First-principles data

According to PBE+D3(BJ), a sheet of rhombohedral Bi₂Se₃ (R-3m) (N = 2 layers) has an E_vac − E_CBM of 5.1 eV.
According to GGA-PBEsol, the (110) surface of TaVC2 (P4/mmm) (6.5 Å film) has an average distance from each atom to its closest neighbor of 2.081 angstrom, a slab thickness d between the centres of the outermost atoms of 4.461 angstrom and a min. internuclear distance of 1.965 angstrom.
According to SCAN, a neutral vacant carbon site in CSi₇ (P-4m2) (32-atom supercell, C-rich conditions) (remark: doubtful: it includes the strain energy of another functional's geometry) has an E_form of 1.0 eV.
At the HSE06@PBE level, a (110) film of HfSnS4 (about 8 Å thick ({100} on the underlying cubic axes), with Se for the outermost S) shows a calculated bandgap energy of 1.6 eV.
According to LDA, a neutral native zinc interstitial in CdZnO₂ (Cm) ((10-10) biaxial strain ε = +3% (indexed on the ordered crystal's axes), 36 atoms per cell, elemental reference states) (remark: doubtful: it includes the strain energy of another functional's geometry) has an E_form of -0.4 eV.
At the GGA-PBEsol level, Si₃CSn₂ (P3m1) shows a DOS within ~0.4 eV of EF of 0.158 states/eV per atom.
According to r²SCAN, Cs₈BaPbBr₁₂ (R-3) (remark: doubtful: it includes the strain energy of another functional's geometry) has an E_form of -2.1 eV atom⁻¹.
According to GGA-PBE, In₅As₂Sb₃ (I-4m2) (remark: without LO-TO splitting) has a highest Γ-point phonon frequency of 195 cm-1.
According to PBE+D3, the (001) surface of GeSiO4 (P21/c) (9.4 Å film) (remark: doubtful: it includes the strain energy of another functional's geometry) has an E_surf of 1.7 J/m^2.
According to GGA-PBE, a (10-10) slab of MnNiTe₂ (P-3m1) (slab thickness = 7.0 Å) has a net magnetization of 0.9 μB/atom.
According to PET-OMAD-S (machine-learned potential), a (100) slab of Pd₄GeSi (C2/m) (slab thickness = 9.9 Å) (remark: doubtful) has an E_surf of 1.1 J/m^2.
At the LDA level, a (001) slab of gray tin (Sn) (10.0 Å thick hydrogen-passivated film) shows an E_vac − E_CBM of 4.6 eV.